DFT results

* NaBeAs in P-6m2: PBEsol (remark: doubtful) CBM effective mass 0.38 m₀